Simulation summary

amorphous Ga-Zn-O with Ga:Zn = 1:2, Zn atom (neighbours O at 1.90, 1.96 and 2.09 Å; nearest metal Ga at 2.57 Å; 1.41 Å from the defect) at an O vacancy (charge +1; the missing O was bonded to 2 Ga and 1 Zn; nearest metals Zn at 1.4 Å, Ga at 2.1 Å, Ga at 2.5 Å, Ga at 2.7 Å and Ga at 3.3 Å); LAK on r²SCAN geometries (remark: not checked against measurements; a learned potential made the glass; the isotropic part lacks core polarization; this form is never the stable one in HSE06); isotropic value of the ⁶⁷Zn hyperfine A tensor 102 MHz; principal ⁶⁷Zn hyperfine coupling constant of smallest magnitude 88.0 MHz; zinc-67 principal hyperfine parameter A of intermediate magnitude 98.0 MHz; largest-magnitude ⁶⁷Zn A-tensor principal component 119 MHz
amorphous mixed oxide of indium, gallium and zinc in the atomic proportions 1:1:4, Zn atom (neighbours O at 2.01, 2.05 and 2.13 Å; H at 1.64 Å; nearest metal Zn at 2.79 Å; 1.64 Å from the defect) at an O vacancy with one H 2.3 Å away (charge 0; as H on metal; the missing O was bonded to 1 In and 3 Zn; the metals nearest to the vacant site are Zn at 1.7 Å, Zn at 1.8 Å, Zn at 1.8 Å, In at 2.3 Å and Ga at 3.6 Å); HSE06 on r²SCAN geometries (remark: not checked against measurements; a learned potential made the glass; it may ionize in a larger cell; the isotropic part lacks core polarization; this form is never the stable one in HSE06); isotropic value of the ⁶⁷Zn hyperfine A tensor -18.8 MHz; principal ⁶⁷Zn hyperfine coupling constant of smallest magnitude -12.6 MHz; zinc-67 principal hyperfine parameter A of intermediate magnitude -19.8 MHz; largest-magnitude ⁶⁷Zn A-tensor principal component -23.9 MHz
amorphous mixed oxide of indium, gallium and zinc in the atomic proportions 2:1:3, Zn atom (neighbours O at 1.92, 1.96 and 2.08 Å; nearest metal Zn at 2.64 Å; 1.59 Å from the defect) with the most spin in its sphere at an O vacancy with one H 3.5 Å away (charge 0; as H on metal; the missing O was bonded to 1 Ga and 3 Zn; the metals nearest to the vacant site are Zn at 1.6 Å, Zn at 2.0 Å, Zn at 2.0 Å, Zn at 2.2 Å and Zn at 3.2 Å); r2SCAN meta-GGA (remark: not checked against measurements; a learned potential made the glass; the isotropic part lacks core polarization; this form is never the stable one in HSE06); isotropic value of the ⁶⁷Zn hyperfine A tensor 307 MHz; principal ⁶⁷Zn hyperfine coupling constant of smallest magnitude 296 MHz; zinc-67 principal hyperfine parameter A of intermediate magnitude 297 MHz; largest-magnitude ⁶⁷Zn A-tensor principal component 326 MHz
amorphous Ga-Zn-O with Ga:Zn = 2:1, Zn atom (neighbours O at 1.94, 1.98, 2.05, 2.22 and 2.27 Å; nearest metal Ga at 3.12 Å; 3.34 Å from the defect) at an O vacancy with one H 3.6 Å away (charge 0; as H on metal; the missing O was bonded to 2 Ga and 1 Zn; the metals nearest to the vacant site are Ga at 1.6 Å, Ga at 1.8 Å, Zn at 2.1 Å, Ga at 3.2 Å and Ga at 3.3 Å); r2SCAN meta-GGA (remark: not checked against measurements; a learned potential made the glass; the isotropic part lacks core polarization; this form is never the stable one in HSE06); isotropic value of the ⁶⁷Zn hyperfine A tensor 13.4 MHz; principal ⁶⁷Zn hyperfine coupling constant of smallest magnitude 11.9 MHz; zinc-67 principal hyperfine parameter A of intermediate magnitude 12.6 MHz; largest-magnitude ⁶⁷Zn A-tensor principal component 15.7 MHz
amorphous InGaZnO4 of low density (5.24 g/cm³), Zn atom (neighbours O at 1.91, 1.95 and 2.13 Å; H at 1.68 Å; nearest metal Zn at 2.85 Å; 1.68 Å from the defect) at an O vacancy holding one H (charge 0; as H on metal; the missing O was bonded to 1 In and 2 Zn; nearest metals Zn at 1.6 Å, Zn at 2.0 Å, In at 2.1 Å, Zn at 3.8 Å and In at 4.0 Å); HSE06 on r²SCAN geometries (remark: not checked against measurements; a learned potential made the glass; it may ionize in a larger cell; the isotropic part lacks core polarization; this form is never the stable one in HSE06); isotropic value of the ⁶⁷Zn hyperfine A tensor 83.1 MHz; principal ⁶⁷Zn hyperfine coupling constant of smallest magnitude 79.2 MHz; zinc-67 principal hyperfine parameter A of intermediate magnitude 79.9 MHz; largest-magnitude ⁶⁷Zn A-tensor principal component 90.3 MHz
amorphous In-Zn-O with In:Zn = 1:3, Zn atom (neighbours O at 1.85, 1.87 and 2.04 Å; nearest metal Zn at 2.87 Å; 2.71 Å from the defect) at an O vacancy holding one H (charge 0; as H on metal; the missing O was bonded to 4 Zn; nearest metals Zn at 1.9 Å, Zn at 2.1 Å, Zn at 2.1 Å, Zn at 2.7 Å and Zn at 3.3 Å); r2SCAN meta-GGA (remark: not checked against measurements; a learned potential made the glass; the structure isn't a minimum in HSE06; it may ionize in a larger cell; the isotropic part lacks core polarization; this form is never the stable one in HSE06); isotropic value of the ⁶⁷Zn hyperfine A tensor 95.0 MHz; principal ⁶⁷Zn hyperfine coupling constant of smallest magnitude 86.0 MHz; zinc-67 principal hyperfine parameter A of intermediate magnitude 91.0 MHz; largest-magnitude ⁶⁷Zn A-tensor principal component 109 MHz
amorphous In-Ga-Zn oxide (In:Ga:Zn = 1:1:2), Zn atom (neighbours O at 1.95, 1.98, 2.04 and 2.10 Å; nearest metal Zn at 2.85 Å; 3.1 Å from the defect) at an O vacancy with one H 4.7 Å away (charge 0; as H on metal; the missing O was bonded to 1 In and 2 Zn; the metals nearest to the vacant site are In at 1.6 Å, Zn at 2.2 Å, Zn at 2.4 Å, Zn at 3.1 Å and Ga at 3.4 Å); r2SCAN meta-GGA (remark: not checked against measurements; a learned potential made the glass; it may ionize in a larger cell; the isotropic part lacks core polarization; this form is never the stable one in HSE06); isotropic value of the ⁶⁷Zn hyperfine A tensor 6.3 MHz; principal ⁶⁷Zn hyperfine coupling constant of smallest magnitude 6.1 MHz; zinc-67 principal hyperfine parameter A of intermediate magnitude 6.2 MHz; largest-magnitude ⁶⁷Zn A-tensor principal component 6.6 MHz
amorphous Ga-Zn oxide (Ga:Zn = 1:1), Zn atom (neighbours O at 1.95, 1.95 and 2.04 Å; H at 1.58 Å; nearest metal Ga at 2.71 Å; 1.58 Å from the defect) at an O vacancy holding one H (charge 0; as H on metal; the missing O was bonded to 1 Ga and 3 Zn; nearest metals Zn at 1.8 Å, Ga at 1.9 Å, Zn at 1.9 Å, Zn at 2.0 Å and Zn at 3.7 Å); r2SCAN meta-GGA (remark: not checked against measurements; a learned potential made the glass; it may ionize in a larger cell; the isotropic part lacks core polarization; this form is never the stable one in HSE06); isotropic value of the ⁶⁷Zn hyperfine A tensor 51.9 MHz; principal ⁶⁷Zn hyperfine coupling constant of smallest magnitude 48.5 MHz; zinc-67 principal hyperfine parameter A of intermediate magnitude 49.9 MHz; largest-magnitude ⁶⁷Zn A-tensor principal component 57.3 MHz